DFT results

Ag4Hg4V3O12(AsO4) (space group C2)
functional: HSE
calculated fundamental gap including spin–orbit effects: 2.49 eV